Calculated properties

oxidation of the Ge–Si linkage in the SiGe model compound Ge(OH)₃–SiH₃ with AcOOH in H2O, extra explicit H2O: 3, etchant: 1 mol/L, reaction type: multistep oxidation
functional: ωB97M-V/SMD//B3LYP-D4
remark: this method missed its lab check
electronic energy of the third intermediate relative to the separated reactants (with the bond broken and nothing in its place): -60.5 kJ/mol
electronic energy of the fourth transition state relative to the separated reactants (Ge-O forms, O-O breaks and H transfer): -25.5 kJ/mol
relative electronic energy of the product complex (separated reactants set to zero): -500.7 kJ/mol